Q: What does GGA-PBEsol give for a (001) slab of orthorhombic WNiSi [Pnma] (6.9 Å thick film)?
A: The density of states within about 0.2 eV of the Fermi level is 0.555 states/eV per atom.